DFT results

optB86b-vdW on r²SCAN geometries run on TaN (tantalum nitride) in P6̄m2, Pdᵢ migration (remark: not checked against measurements) finished: migration energy in the (001) plane = 2.21 eV, upper bound on the 3D migration barrier = 3.82 eV, solution energy at the highest saddle point, relative to bulk Pd = 13.98 eV, energy cost of the true interstitial over the most stable form, where it replaces a host atom on its site = 0.19 eV, migration barrier for purely interstitial diffusion, without occupying a host lattice site = 2.74 eV
RPBE on r²SCAN geometries run on RhAl (rhodium aluminide) in Pm3̄m, vacancy-assisted Mg migration, substituting for Al, as a complex with a vacant Al site (remark: not checked against measurements; activation energies built on it missed their lab check) finished: 3D migration barrier = 1.95 eV, peak energy of the highest impurity–vacancy exchange step, measured from the most strongly bound impurity–vacancy pair = 1.95 eV
PBEsol on r²SCAN geometries run on TiSi2 in Fddd, V migration by the interstitial mechanism, axes a < b < c (remark: not checked against measurements) finished: 3D migration barrier = 0.64 eV, solution energy at the highest saddle point, relative to bulk V = 3.38 eV
r2SCAN run on RuAl (ruthenium aluminide) in Pm3̄m, vacancy-assisted Ge migration, starting from Ge_Ru + V_Ru, lowest-energy pair with Ge moved to the Al site (remark: not checked against measurements; an upper bound; activation energies built on it missed their lab check) finished: 3D migration barrier = 2.31 eV, peak energy of the highest impurity–vacancy exchange step, measured from the most strongly bound impurity–vacancy pair = 1.95 eV
r2SCAN run on diffusion of the pair of substitutional Mn and a vacancy on Al sites along the (112)[1-10] symmetric tilt grain boundary in θ-CuAl2 (remark: not checked against measurements; the defect's lowest form includes an antisite, and might come apart; a path might leave an antisite behind; a lower path may exist) finished: migration barrier along [11̄0] = 1.40 eV, migration barrier along [111̄] = 1.40 eV, lowest activation energy for migration along the boundary minus that in the bulk = 0.57 eV, migration barrier in the easiest direction minus the bulk's, plus the segregation energy = -0.46 eV
PBEsol on r²SCAN geometries run on Ni₂Al₃ in P3̄m1, vacancy-assisted Bi migration, starting from Bi_Ni + V_Ni, lowest-energy pair with Bi moved to the Al site (remark: not checked against measurements; an upper bound; activation energies built on it missed their lab check) finished: migration energy in the (001) plane = 3.08 eV, upper bound on the 3D migration barrier = 3.60 eV, peak energy of the highest impurity–vacancy exchange step, measured from the most strongly bound impurity–vacancy pair = 2.80 eV
PBEsol on r²SCAN geometries run on W₂N (ditungsten nitride) in I4₁/amd, Crᵢ migration (remark: not checked against measurements; the host's order may not be its lowest) finished: 3D migration barrier = 0.73 eV, solution energy at the highest saddle point, relative to bulk Cr = 6.06 eV
PBEsol run on diffusion of the pair of substitutional Mn and a vacancy on Ni sites along the Σ3 (111)[11̄0] symmetric tilt grain boundary in CsCl-type NiAl (remark: not checked against measurements; a path might leave an antisite behind; a lower path may exist) finished: migration barrier along [11̄0] = 2.11 eV, migration barrier along [112̄] = 2.11 eV, lowest activation energy for migration along the boundary minus that in the bulk = -0.59 eV, migration barrier in the easiest direction minus the bulk's, plus the segregation energy = -0.86 eV
PBEsol on r²SCAN geometries run on Ag (silver) in Fm3̄m, vacancy-assisted W migration, substituting for Ag, as a complex with a vacant Ag site (remark: not checked against measurements) finished: 3D migration barrier = 1.40 eV, peak energy of the highest impurity–vacancy exchange step, measured from the most strongly bound impurity–vacancy pair = 1.40 eV, binding energy of the solute–vacancy pair (positive values mean binding) = -0.01 eV
optB86b-vdW on r²SCAN geometries run on Mo₂C (dimolybdenum carbide) in Pbcn, Ptᵢ migration, b > c > a (remark: not checked against measurements; a lower, disordered structure isn't counted) finished: migration energy along [001] = 0.85 eV, 3D migration barrier = 1.82 eV, solution energy at the highest saddle point, relative to bulk Pt = 6.21 eV
r2SCAN run on MoC (molybdenum monocarbide) in P6̄m2, Tiᵢ migration (remark: not checked against measurements) finished: migration energy in the (001) plane = 2.11 eV, 3D migration barrier = 2.56 eV, solution energy at the highest saddle point, relative to bulk Ti = 9.29 eV, energy cost of the true interstitial over the most stable form, where it replaces a host atom on its site = 0.05 eV, migration barrier for purely interstitial diffusion, without occupying a host lattice site = 2.06 eV
r2SCAN run on W₂C (ditungsten carbide) in P3̄1m, vacancy-assisted Au migration, substituting for W, as a complex with a vacant W site (remark: not checked against measurements; activation energies built on it missed their lab check) finished: migration energy along [001] = 3.39 eV, upper bound on the 3D migration barrier = 3.49 eV, peak energy of the highest impurity–vacancy exchange step, measured from the most strongly bound impurity–vacancy pair = 2.48 eV
PBEsol on r²SCAN geometries run on NiSi₂ (nickel disilicide) in Fm3̄m, vacancy-assisted Pd migration, substituting for Si, as a complex with a vacant Si site (remark: not checked against measurements; a lower, disordered structure isn't counted; activation energies built on it missed their lab check) finished: 3D migration barrier = 1.68 eV, peak energy of the highest impurity–vacancy exchange step, measured from the most strongly bound impurity–vacancy pair = 1.68 eV
r2SCAN run on theta-alumina, Niᵢ migration, path: the lowest for long-range travel along one line, charge 0 (remark: not checked against measurements) finished: migration energy barrier = 0.44 eV, migration volume ΔV_m = ∂E_m/∂P = -0.8 Å³, strain derivative of the migration barrier for biaxial strain in the (001) plane (tensile positive) = 37 meV/%, change in migration barrier per unit tensile strain, uniaxial stress along [100] = -8 meV/%
PBEsol run on diffusion of the pair of substitutional S and a vacancy on Ru sites along the coincidence interface of RuAl(110) with Ti(0001), matched at 10:18 surface cells, rotated by 5.3°, Ti strained by -2.2% and -4.2% (remark: the same calculation in r2SCAN missed its lab check; an idealized interface; metastable, as the host can rebuild around the defect; a path might leave an antisite behind) finished: migration barrier along [001] = 3.25 eV, migration barrier along [11̄0] = 3.25 eV
RPBE run on diffusion of the interstitial C along the (114)[1-10] symmetric tilt grain boundary in C11b WSi2 (remark: not checked against measurements) finished: migration barrier along [11̄0] = 1.57 eV, migration barrier along [221̄] = 1.57 eV, lowest activation energy for migration along the boundary minus that in the bulk = 0.78 eV, migration barrier in the easiest direction minus the bulk's, plus the segregation energy = -1.75 eV
r2SCAN run on diffusion of the interstitial F along the coincidence interface of Al3Sc(111) with Ti-terminated TiN(111), 1:4 heterointerface supercell, azimuthal angle 0°, misfit strain of -3.4% and -3.4% accommodated in TiN (remark: this method missed its lab check; an idealized interface) finished: migration barrier along [101̄] = 0.91 eV, migration barrier along [1̄21̄] = 0.91 eV, lowest activation energy for migration along the boundary minus that in the bulk = 0.32 eV, migration barrier in the easiest direction minus the bulk's, plus the segregation energy = -0.41 eV
optB86b-vdW on r²SCAN geometries run on Ni₂Si (dinickel silicide) in Pnma, vacancy-assisted Li migration, substitutional on the Ni site, paired with a Ni vacancy, b < a < c setting (remark: not checked against measurements; activation energies built on it missed their lab check) finished: migration energy along [010] = 1.32 eV, upper-bound migration barrier for diffusion in the (001) plane = 1.36 eV, upper bound on the 3D migration barrier = 1.50 eV, peak energy of the highest impurity–vacancy exchange step, measured from the most strongly bound impurity–vacancy pair = 1.32 eV
PBEsol on r²SCAN geometries run on Al₃Sc (scandium trialuminide) in Pm3̄m, vacancy-assisted Cd migration, substituting for Al, as a complex with a vacant Al site (remark: not checked against measurements; activation energies built on it missed their lab check) finished: 3D migration barrier = 1.00 eV, peak energy of the highest impurity–vacancy exchange step, measured from the most strongly bound impurity–vacancy pair = 0.84 eV
RPBE on r²SCAN geometries run on Mo3Si in Pm-3n, Ag migration by the interstitial mechanism (remark: not checked against measurements) finished: 3D migration barrier = 1.16 eV, solution energy at the highest saddle point, relative to bulk Ag = 8.81 eV, energy cost of the true interstitial over the most stable form, where it replaces a host atom on its site = 0.06 eV, migration barrier for purely interstitial diffusion, without occupying a host lattice site = 1.26 eV
PBEsol run on Si2N2O in Cmc21, Mo migration by the interstitial mechanism, path: the lowest for long-range travel along one line, charge +2 (remark: not checked against measurements) finished: migration energy barrier = 0.46 eV
optB86b-vdW on r²SCAN geometries run on IrSi (iridium monosilicide) in Pnma, vacancy-assisted Nb migration, substitutional on the Ir site, paired with an Ir vacancy, b < a < c setting (remark: not checked against measurements; an upper bound; activation energies built on it missed their lab check) finished: migration energy along [010] = 2.86 eV, upper-bound migration barrier for diffusion in the (001) plane = 3.34 eV, upper bound on the 3D migration barrier = 3.34 eV, peak energy of the highest impurity–vacancy exchange step, measured from the most strongly bound impurity–vacancy pair = 2.78 eV
optB86b-vdW on r²SCAN geometries run on Ta₂N (ditantalum nitride) in P3̄1m, vacancy-assisted Zr migration, substituting for Ta, as a complex with a vacant Ta site (remark: not checked against measurements; activation energies built on it missed their lab check) finished: migration energy in the (001) plane = 3.55 eV, upper bound on the 3D migration barrier = 4.22 eV, peak energy of the highest impurity–vacancy exchange step, measured from the most strongly bound impurity–vacancy pair = 3.05 eV
r2SCAN run on diffusion of the pair of substitutional Cl and a vacancy on Si sites along the coincidence interface of tetragonal MoSi2(110) with Ti-terminated TiN(111), 4:9 heterointerface supercell, azimuthal angle 0.1°, misfit strain of 0.9% and 0.6% accommodated in TiN (remark: this method missed its lab check; an idealized interface) finished: migration barrier along [1̄11] = 3.88 eV, activation energy for in-plane migration normal to [1̄11] = 3.88 eV, lowest activation energy for migration along the boundary minus that in the bulk = 2.36 eV, migration barrier in the easiest direction minus the bulk's, plus the segregation energy = -0.13 eV